Computed values

Task: estimate the r²SCAN+rVV10 result for the band of the O-H stretch of weakly hydrogen-bonded OH bonded to Si (the higher in wavenumber of 2 such; one mode per cell) at the reacting site before the step Ga-O-H* + HfCl4 → Ga-O-HfCl3* + HCl (earlier: GaMe3 binds at O-H and loses Me as CH4, then H2O replaces the grafted group's Me with OH, releasing CH4 (twice)) on OH-terminated α-cristobalite SiO2(101) with 4.9 single Si-OH groups per nm² (simulation cell of 1.6 nm²) (remark: such values missed their lab check in r2SCAN+rVV10; rough for a hydrogen-bonded group).
Answer: ν_anh (Morse estimate) 3578 cm^-1